Simulation summary

crystal & system & theory & remark & adsorption energy before reaction (negative if bound) [eV] & reaction energy (from the separated reactants to the separated products) [eV] & reaction energy (from the separated reactants to the separated products, at the best site found) [eV] & reaction energy (from the separated reactants to the adsorbed products, before desorption) [eV] & desorption energy of the gaseous product [eV] \\
\hline
α-cristobalite SiO2(101) with 4.9 single silanols per nm² & reaction O-SnMe(NMe2)2* + NH3 → O-SnMe(NH2)(NMe2)* + HNMe2 (co-reactant's ligand exchange; following O-H* + SnMe(NMe2)3 → O-SnMe(NMe2)2* + HNMe2; the grafted Sn is bonded to one O of the surface), 1.63 nm² cell & r2SCAN+rVV10 & not checked against measurements & -0.64 & -0.01 & -0.08 & -1.02 & 1.02 \\